## MgMn₆Se₅Te₂ (R3m, no. 160)
MACE-MPA-0 (machine-learned potential) results
remark: not the ground state
minimum optical phonon frequency ω_min at the Γ point (imaginary modes negative): 21.27 cm-1